Simulation summary

1. CoCuGa2 (Fm-3m): r2SCAN formation energy -0.04 eV atom⁻¹
2. Cd₄Zn₇CoMo₁₂O₄₈ (P1): r2SCAN+U formation energy -1.84 eV atom⁻¹
3. LiMgIrH₆ (P4̄3m): r2SCAN formation energy -0.48 eV atom⁻¹
4. Ti₂GeO₆ (P4₂/mnm): r2SCAN+rVV10 formation energy -2.86 eV atom⁻¹
5. InC₂ (C2/m): r2SCAN+rVV10 formation energy 0.03 eV atom⁻¹
6. MgVN₂ (P6₃/mmc), non-spin-polarized: r2SCAN formation energy -1.12 eV atom⁻¹
7. In2AlO4 (P-1): r2SCAN formation energy -2.19 eV atom⁻¹
8. BiMoO4 (C2/c): r2SCAN+rVV10 formation energy -1.83 eV atom⁻¹
9. double perovskite Ba2MnWO6 (Fm-3m): r2SCAN+U formation energy -2.79 eV atom⁻¹
10. strontium carbide (P6̄m2): PBEsol formation energy 0.17 eV atom⁻¹ [lab value: SrC2 (tetragonal, I4/mmm): formation enthalpy -84.5 kJ/mol, or -0.292 eV/atom (298 K)]
11. ScNi₃H (Pm3̄m): PBEsol formation energy -0.43 eV atom⁻¹
12. Sn₂MoO₆ (Cc): r2SCAN+U formation energy -1.98 eV atom⁻¹
13. Fe₄Be₂₁B₃ (R3̄m): r2SCAN formation energy -0.09 eV atom⁻¹
14. Y₂Fe (Pnma): r2SCAN formation energy 0.18 eV atom⁻¹
15. SmAgUO₅ (P2₁/c): r2SCAN formation energy -2.87 eV atom⁻¹
16. SbI₂F (P1̄): r2SCAN+rVV10 formation energy -0.99 eV atom⁻¹
17. Ba₄CuO₄ (P4/nmm): r2SCAN formation energy -2.42 eV atom⁻¹
18. Ni2HfZrS6 (R-3m): r2SCAN+rVV10 formation energy -1.14 eV atom⁻¹
19. dimolybdenum nitride (P6₃/mmc), non-spin-polarized: r2SCAN formation energy -0.34 eV atom⁻¹ [lab value: Mo2N (phase not stated): formation enthalpy -19.5 kcal/mol (298 K)]
20. Li3CaCuTe3 (P21/m): r2SCAN+rVV10 formation energy -1.12 eV atom⁻¹
21. cesium auride (I4₁md): r2SCAN formation energy -0.28 eV atom⁻¹
22. Ta₇B₂ (Pmmn): r2SCAN formation energy -0.39 eV atom⁻¹
23. Zr₂Te₃F₂ (P1̄), non-spin-polarized: r2SCAN+rVV10 formation energy -2.08 eV atom⁻¹
24. Ni2C (R-3m): r2SCAN formation energy 0.15 eV atom⁻¹